Simulation summary

HSE06 ΔSCF on r2SCAN+rVV10 geometries gives a C atom (in C2H6In; bonded to 3 H and In; one of 2 alike) of the adsorbed product of the step O-H* + InMe3 → O-InMe2* + CH4 on hydroxylated α-quartz SiO₂(0001) (9.7 geminal OH/nm²) (coverage 0.70 per nm²) (remark: not checked against measurements; the product may have lower forms) a core-level C 1s binding-energy shift (relative to C bonded to 3 H and In in gaseous InMe3) of 0.06 eV.

HSE06 ΔSCF on r2SCAN+rVV10 geometries gives a C atom (in a molecule with no bond to the surface; bonded to 3 H and N; one of 6 alike) of intact adsorbed HfCp(NMe2)3 on Si(100)-(2×1) slab with one OH at the same end of every dimer in a row and one H at the opposite end (coverage 0.85 per nm²) (remark: not checked against measurements; the surface is metastable, as it has a lower form) a core-level C 1s binding-energy shift (relative to C bonded to 3 H and N in gaseous HfCp(NMe2)3) of -0.34 eV.

r2SCAN ΔSCF on r2SCAN+rVV10 geometries predicts that a C atom (in C2H5Zn; bonded to 2 H, C and Zn) of the adsorbed product of the step O-H* + ZnEt2 → O-ZnEt* + C2H6 on chlorinated α-Al2O3(0001), with 5.1 terminal Cl and 5.1 bridging OH per nm² (coverage 0.73 per nm²) (remark: not checked against measurements; the product may have lower forms) has a core-level C 1s binding-energy shift (relative to C bonded to 2 H, C and Zn in gaseous ZnEt2) of 0.13 eV, an initial-state part of the C 1s shift (relative to C bonded to 2 H, C and Zn in gaseous ZnEt2) of 1.37 eV and a final-state (screening) part of the C 1s shift (relative to C bonded to 2 H, C and Zn in gaseous ZnEt2) of -1.24 eV.

HSE06 ΔSCF on r2SCAN+rVV10 geometries gives a C atom (bonded to 3 H and C) of intact adsorbed RuCpEt(CO)2 on OH-terminated m-HfO₂(1̄11) (terminal OH: 2.3 nm⁻², bridging OH: 2.3 nm⁻²) (coverage 0.76 per nm²) (remark: not checked against measurements) a core-level C 1s binding-energy shift (relative to C bonded to 3 H and C in gaseous RuCpEt(CO)2) of -0.40 eV.

r2SCAN ΔSCF on r2SCAN+rVV10 geometries predicts that a C atom (bonded to 3 H and Ga; C-Ga 1.99 Å) of intact adsorbed GaMe3 on (101̄0) surface of β-Si₃N₄ with NH₂ and NH coverages of 4.5 and 4.5 nm⁻² (coverage 0.76 per nm²) (remark: not checked against measurements) has a core-level C 1s binding-energy shift (relative to C bonded to 3 H and Ga in gaseous GaMe3) of -2.02 eV, an initial-state part of the C 1s shift (relative to C bonded to 3 H and Ga in gaseous GaMe3) of -1.16 eV and a final-state (screening) part of the C 1s shift (relative to C bonded to 3 H and Ga in gaseous GaMe3) of -0.86 eV.

RPBE ΔSCF on r2SCAN+rVV10 geometries gives a C atom (bonded to H, O and 2 C; one of 4 alike) of intact adsorbed Ti(OiPr)4 on uncovered (110) face of molybdenum (coverage 0.65 per nm²) (remark: not checked against measurements) a core-level C 1s binding-energy shift (relative to C bonded to H, O and 2 C in gaseous Ti(OiPr)4, after adding the adsorbate-free surface's work function) of -0.54 eV.

r2SCAN ΔSCF on r2SCAN+rVV10 geometries gives a C atom (in C3H7O; bonded to 3 H and C; one of 2 alike) of the adsorbed product of the step Ti(OiPr)4 → Ti(OiPr)3* + OiPr* on clean anatase TiO₂(101) (coverage 0.86 per nm²) (remark: not checked against measurements; the product may have lower forms) a core-level C 1s binding-energy shift (relative to C bonded to 3 H and C in gaseous Ti(OiPr)4) of 0.04 eV, an initial-state part of the C 1s shift (relative to C bonded to 3 H and C in gaseous Ti(OiPr)4) of 1.21 eV and a final-state (screening) part of the C 1s shift (relative to C bonded to 3 H and C in gaseous Ti(OiPr)4) of -1.17 eV.

HSE06 ΔSCF gives a C atom (bonded to 3 Si at 1.79 to 1.80 Å; 2.0 Å from the defect's centre; 5.9 Å into the 4H-SiC from the interface at the C face (000-1) of 4H-SiC) at a Si vacancy (charge -2; spin moment 2 μB; 3.8 Å into the 4H-SiC from the interface at the C face (000-1) of 4H-SiC) in a stack of 4H-SiC slab with SiO₂-covered polar surfaces (remark: atoms' shifts narrowly missed their lab check; one small model of the interface; the mean of any spin-split line) a core-level C 1s binding-energy shift (relative to the same atom without the defect) of -2.62 eV.

RPBE ΔSCF on r2SCAN+rVV10 geometries predicts that a C atom (bonded to 3 H and Al; one of 2 alike) of intact adsorbed AlMe2Cl on TiN(111) with a complete NH monolayer at the would-be N positions (coverage 1.08 per nm²) (remark: not checked against measurements; an idealized termination; a bond of the surface opens; the hole is probably overscreened in this small cell) has a core-level C 1s binding-energy shift (relative to C bonded to 3 H and Al in gaseous AlMe2Cl, after adding the adsorbate-free surface's work function) of -3.91 eV.

PBEsol ΔSCF on r2SCAN+rVV10 geometries predicts that a C atom (bonded to 3 C and As) of intact adsorbed AsH2(tBu) on uncovered (111) face of copper (coverage 1.14 per nm²) (remark: not checked against measurements; the hole is probably overscreened in this small cell) has a core-level C 1s binding-energy shift (relative to C bonded to 3 C and As in gaseous AsH2(tBu), after adding the adsorbate-free surface's work function) of -0.66 eV.

RPBE ΔSCF on r2SCAN+rVV10 geometries predicts that a C atom (in C2CoNO3; bonded to O and Co) of reacted Co(CO)3(NO) (split into C2CoNO3 (on Ir) and CO (on Ir)) on uncovered (111) face of iridium (coverage 0.98 per nm²) (remark: not checked against measurements; other products may be lower) has a core-level C 1s binding-energy shift (relative to C bonded to O and Co in gaseous Co(CO)3(NO), after adding the adsorbate-free surface's work function) of -2.77 eV.

r2SCAN ΔSCF on r2SCAN+rVV10 geometries gives a C atom (in C2H5Zn; bonded to 3 H and C) of the adsorbed product of the step O-H* + ZnEt2 → O-ZnEt* + C2H6 on GaAs(110) with one OH on each surface Ga atom and one H on each surface As atom (coverage 0.74 per nm²) (remark: not checked against measurements; the surface is metastable, as it has a lower form; the product may have lower forms) a core-level C 1s binding-energy shift (relative to C bonded to 3 H and C in gaseous ZnEt2) of -1.13 eV, an initial-state part of the C 1s shift (relative to C bonded to 3 H and C in gaseous ZnEt2) of 0.23 eV and a final-state (screening) part of the C 1s shift (relative to C bonded to 3 H and C in gaseous ZnEt2) of -1.36 eV.